{"formula": "Li2Ba2ZrS5", "sg": "C2/m", "case": "-0.5% biaxial strain in the (001) plane", "xc": "PET-MAD-S 1.6 (machine-learned potential)", "elastic strain energy [meV/atom]": 0.420, "mean in-plane normal stress in the tension-positive convention [GPa]": -0.546}
{"formula": "YLu2F3Br6", "sg": "C2/m, #12", "case": "uniaxial strain ε = +1% along [001]", "xc": "rVV10", "elastic strain energy [meV/atom]": 0.307, "axial stress under uniaxial loading (tensile positive) [GPa]": 0.358}
{"formula": "TiSiC2", "sg": "P-4m2", "case": "-1.5% uniaxial strain along [110]", "xc": "DFT-r2SCAN", "elastic strain energy [meV/atom]": 0.862, "axial stress under uniaxial loading (tensile positive) [GPa]": -1.490}
{"formula": "ordered Rb2Se0.5Te0.5", "sg": "R-3m, #166", "case": "-3.6% (11-20) biaxial strain", "xc": "DFT (LDA)", "elastic strain energy [meV/atom]": 9.059, "mean in-plane normal stress in the tension-positive convention [GPa]": -0.969}
{"formula": "Hf3SnO8", "sg": "I-42m", "case": "+3.6% biaxial strain in the (001) plane", "xc": "DFT-PBEsol", "elastic strain energy [meV/atom]": 44.69, "mean in-plane normal stress in the tension-positive convention [GPa]": 16.97}
{"formula": "SnSi2Ge3", "sg": "P3m1, #156", "case": "-1% (0001) biaxial strain", "xc": "PET-OMat-S (machine-learned potential)", "elastic strain energy [meV/atom]": 2.123, "mean in-plane normal stress in the tension-positive convention [GPa]": -1.394}
{"formula": "Ga2AlNP2", "sg": "Imm2, #44", "case": "-2% (001) biaxial strain", "xc": "DFT-r2SCAN", "elastic strain energy [meV/atom]": 7.798, "mean in-plane normal stress in the tension-positive convention [GPa]": -3.802}
{"formula": "CsInBr2", "sg": "R-3m, #166", "case": "+2.25% (0001) biaxial strain", "xc": "BLYP", "elastic strain energy [meV/atom]": 2.264, "mean in-plane normal stress in the tension-positive convention [GPa]": 0.338}